First-principles data

(001) La₅Zn₂Sn surface [No. 140], outermost layer half a plane of Sn, subsurface 2 La; r2SCAN; surface energy σ: 0.85 J/m^2
(001) Ag₂ZnP₂O₇ surface [No. 136], outermost layer half a plane of Ag, subsurface 7 O; r2SCAN; calculated surface gap: 2.62 eV
(111) Cs₃TiCl₆ surface [No. 15], outermost layer Cs, subsurface Cs and Cl; r2SCAN+U+rVV10; surface energy σ: 0.23 J/m^2
Lu₆IrO₁₂ [No. 148], Ir_Lu–Lu_Ir double antisite, charge: 0; r2SCAN; formation energy of a close antisite pair: 2.24 eV